Simulation summary

We ran SevenNet-0 (machine-learned potential) on MnCoPtNi (Pmm2) (+1% biaxial strain in the (100) plane, other dimensions held) and found that its energy relative to the unstrained cell is 2.745 meV/atom and its mean in-plane stress, positive in tension is 3.396 GPa.